Calculated properties

GGA-PBE gives PdNiGeSi (Pmn21, No. 31) ([100], [010] shear strain component = +1.5%) a density of states within about 0.2 eV of the Fermi level of 0.280 states/eV per atom, an energy relative to the unstrained cell of 0.829 meV/atom and a shear stress of 1.240 GPa. revPBE predicts that NaCl-type ScBi has a density of states within about 0.2 eV of the Fermi level of 0.195 states/eV per atom, a mean Fermi velocity of 5.938 10⁵ m/s, a shear modulus (Hill average) of 29.28 GPa, a Young's modulus (Hill average) of 74.75 GPa, an elastic constant C11 of 124.2 GPa and an elastic constant C12 of 21.43 GPa. GGA-PBE predicts that CoCuInSb (Pmn21, No. 31) ((001) plane strained biaxially by +2.4%, remaining dimensions unchanged) has a density of states within about 0.2 eV of the Fermi level of 0.678 states/eV per atom, an energy relative to the unstrained cell of 13.56 meV/atom and a mean in-plane stress, positive in tension of 4.668 GPa. PBE+SOC gives MgSnPAs (R3m, No. 160) (remark: doubtful) a density of states within about 0.2 eV of the Fermi level of 0.117 states/eV per atom. GGA-PBEsol predicts that LaRhIn5 (P4/mmm, No. 123) has a density of states within about 0.2 eV of the Fermi level of 0.344 states/eV per atom. GGA-PBEsol gives YVCoAu (Amm2, No. 38) a density of states within about 0.2 eV of the Fermi level of 0.708 states/eV per atom and a mean Fermi velocity of 2.298 10⁵ m/s. AM05 predicts that AuSn3 (Pm-3m, No. 221) (remark: doubtful) has a density of states within about 0.2 eV of the Fermi level of 0.377 states/eV per atom. DFT-LDA predicts that Ti3PtSi4 (Pm, No. 6) (+2% isotropic strain within the (001) plane) has a density of states within about 0.2 eV of the Fermi level of 0.685 states/eV per atom. TPSS predicts that SnSSe (R3m, No. 160) (lattice parameters set to WSSe values) has a density of states within about 0.2 eV of the Fermi level of 0.565 states/eV per atom and a mean Fermi velocity of 7.275 10⁵ m/s. GGA-PBE predicts that TiSi (Cmmm) (+0.75% biaxial strain in the (001) plane) has a density of states within about 0.2 eV of the Fermi level of 0.570 states/eV per atom, an energy relative to the unstrained cell of 1.026 meV/atom and a mean in-plane stress, positive in tension of 1.461 GPa. GGA-PBEsol predicts that a two-dimensional structure of TaWSe4 has a density of states within about 0.2 eV of the Fermi level of 0.551 states/eV per atom. RPBE gives PtIn4 (Im-3m) (remark: doubtful) a density of states within about 0.2 eV of the Fermi level of 0.595 states/eV per atom. r2SCAN meta-GGA predicts that IrCu2Al6 (P2/m, No. 10) has a density of states within about 0.2 eV of the Fermi level of 0.312 states/eV per atom. rVV10 predicts that Ti2CSe2 (I4/mmm, No. 139) (lattice parameters set to Ti2CS2 values) has a density of states within about 0.2 eV of the Fermi level of 0.511 states/eV per atom. GGA-PBEsol gives ThSbTe (P4/nmm) (+1% biaxial strain in the (100) plane) (remark: doubtful) a density of states within about 0.2 eV of the Fermi level of 0.497 states/eV per atom. revTPSS gives Fe3Al (Pm-3m, No. 221) (P = 12 GPa) a density of states within about 0.2 eV of the Fermi level of 0.564 states/eV per atom, a mean Fermi velocity of 2.977 10⁵ m/s, a spin polarisation near the Fermi level of -10.40 % and a largest spin moment on one atom of 2.238 μB. Experiment gives Fe3Al (phase not stated) at ambient pressure an ordered moment of 1.5 μB (for Fe, 0 K, site A).